Within r2SCAN meta-GGA, K3NaHf2O6 (C2/m) is found to have a hole effective mass along a direction 18° from [10−1] of 2.3 mₑ, a m*_h,b of 4.9 mₑ and a hole effective mass along a direction 10° from [101] of 6.8 mₑ.
monoclinic Li₂PaTaO₆ (P2₁/c, monoclinic) was studied in r2SCAN meta-GGA, where its m*_h,b equals 2.5 mₑ, its hole effective mass at 9° from the c* axis equals 2.9 mₑ and its m_h at 9° to [100] equals 4.5 mₑ.